## pristine W(110), W atom (bonded to 6 C, and to W of the surface) of intact adsorbed W(CO)6, surface concentration Γ = 0.88 nm⁻²
r²SCAN ΔSCF on r²SCAN+rVV10 geometries results
remark: its lab check passed, but had no case like this; partly dissociated, with a bond stretched by over 18%; at best metastable, as a reacted form is lower; less sure for a transition metal in a compound
BE(W 4f7/2) relative to the Fermi edge with single-line experimental calibration: 31.45 eV
W 4f7/2 core-level shift with respect to the substrate line: 0.06 eV
W 4f7/2 CLS in the initial-state approximation, relative to the substrate peak: -0.17 eV
final-state contribution to the W 4f7/2 core-level shift relative to the substrate peak: 0.23 eV

## C2H4/MgO(100), clean surface, coverage 0.71 × 10¹⁴ cm⁻², molecular state
r²SCAN+rVV10 results
minimum non-bonding separation of adsorbate C from surface Mg: 2.91 Å
largest change in d(C–C) from the free to the adsorbed molecule: 0.003 Å
largest change in C-H bond length on adsorption: -0.001 Å

## La3Cd2As6 (#12), relaxed using the r2SCAN functional, b the shortest axis and a the longest
r²SCAN results
resistivity-mean free path product ρλ in the constant-λ approximation (from the orientationally averaged conductivity): 36.5 ×10⁻¹⁶ Ω m²

## surface reaction CHCHCHCHCCHCH_ads → CHCHCCHCHCHC_ads + H_ads on NiSi(010) terminated by both Ni and Si atoms (axis convention b < a < c)
rev-vdW-DF2 results
remark: this method missed its lab check
intrinsic activation energy of the surface step, from the adsorbed reactant: 0.96 eV

## α-aluminium oxide (#167), manganese on the aluminum site (Mn_{Al}), charge -1, spin 5/2, about C3 symmetry, nucleus: Al with 6 O at 1.90 to 1.93 Å, 2.76 Å from the atom with the most spin
PBEsol on HSE06 geometries results
²⁷Al CQ: 1.19 MHz
Voronoi spin population of the atom: 0.001 electrons

## the reaction Me-amd* → CH3CNCH3* + CH3N* on Al-terminated NiAl(100), Me-amd: N,N'-dimethylacetamidinate
RPBE//rev-vdW-DF2 results
remark: not checked against measurements
ΔrE for separately adsorbed species: -0.44 eV

## Re in fcc Cu at the Σ = 11 symmetric tilt boundary, GB plane (113), rotation axis [1-10], solute on the most highly compressed Cu site, 0.85 nm² of boundary per solute atom
r²SCAN results
remark: this method missed its lab check
segregation energy relative to a substitutional site in bulk Cu (negative = favorable segregation): -0.02 eV

## gaseous ZnCp2, name: bis(cyclopentadienyl)zinc
G0W0@ωB97X-D3(BJ)//ωB97X-D3(BJ) results
remark: not checked against measurements
ionisation energy of occupied level 14, counted from the highest, degenerate levels grouped: 17.5 eV
ionisation energy of occupied level 15, counted from the highest, degenerate levels grouped: 17.6 eV
ionisation energy of occupied level 16, counted from the highest, degenerate levels grouped: 17.9 eV
ionisation energy of occupied level 17, counted from the highest, degenerate levels grouped: 18.1 eV
ionisation energy of occupied level 18, counted from the highest, degenerate levels grouped: 21.9 eV
ionisation energy of occupied level 19, counted from the highest, degenerate levels grouped: 22.6 eV

## amorphous Ga2O3, O atom (of a hydroxyl; neighbours Ga at 1.85 Å (which has 5 O), Ga at 2.01 Å (6 O); H at 1.003 Å; 1.0 Å from the defect) at interstitial H (charge -1; as a hydroxyl; nearest metals Ga at 2.4 Å, Ga at 2.5 Å, Ga at 2.7 Å, Ga at 3.3 Å and Ga at 3.3 Å)
HSE06 on r²SCAN geometries results
remark: such values missed their lab check; a learned potential made the glass; metals trap two of the electrons; includes a lasting rearrangement of the glass; the sign means little, as η is near 1
¹⁷O QCC (C_Q): 5.38 MHz
electric-field-gradient (EFG) asymmetry η: 0.90

## hydroxylated monoclinic HfO2(001) slab carrying 7.6 bridging OH groups per square nanometer, band of the bend of OH bonded to two Hf (the lower in wavenumber of 2 such; 3 modes per cell) at the reacting site before the step O-H* + O-MoO2Cl* → (O)2MoO2* + HCl (earlier: MoO2Cl2 binds at O-H and loses Cl as HCl), cell area 1.1 nm²
r²SCAN+rVV10 results
remark: not checked against measurements
out-of-plane IR intensity per cell: 19 km/mol

## In-Zn-O in the amorphous phase (In:Zn at. ratio 1:1), In atom (bonded to 5 O; 3.87 Å from the defect) at an O vacancy with one H 2.3 Å away (charge -1; as H on metal; the missing O was bonded to 1 In and 3 Zn; the metals nearest to the vacant site are In at 1.5 Å, Zn at 1.7 Å, Zn at 1.9 Å, Zn at 2.4 Å and Zn at 3.4 Å)
LAK on r²SCAN geometries results
remark: such values missed their lab check, which had only other elements; a learned potential made the glass; it may ionize in a larger cell; metals trap two of the electrons, and in HSE06 such forms are almost never as stable as charge +1
¹¹⁵In NMR quadrupolar coupling parameter C_Q: 244 MHz

## MoP (molybdenum monophosphide) (#187), chlorine interstitial migration, Cl replacing P by kick-out, maximum-energy transition state for long-range migration in all three dimensions, coordination of Cl: 3 P + 4 Mo, host P shifted off lattice sites
r²SCAN results
shortest Cl-P interatomic distance: 2.11 Å
shortest Cl-Mo interatomic distance: 2.18 Å
distance from Cl to the nearest ideal P lattice site (vacant): 1.51 Å
jump length λ of the chlorine atom: 2.29 Å